Computed values

## reactant complex of the gas-phase abstraction Ni(dmap)2 + H → Ni(CH3N(CH2)CH2CH(CH3)O)(dmap) + H2, doublet; dmap: 1-dimethylamino-2-propoxide
ωB97X-D3(BJ) results
C–H distance (bond broken in the reaction): 1.10 Å
C–H Mayer BO (bond cleaved in the reaction): 0.95
internuclear distance R(H–H) of the bond created by the reaction: 2.79 Å
MBO(H–H) for the bond made in the reaction: 0.00